DFT results

## cubic boron nitride [F-43m, no. 216], point defect H_i, total magnetic moment 1 μB for q = 0 and 0 μB for q = -1, metastable configuration at q = 0
DD-r²SCAN results
remark: such values missed their lab check
luminescence band width at 0 K for capture of an electron by the defect with charge 0: 0.56 eV
emission linewidth at 0 K for hole capture by the -1 charge state: 0.84 eV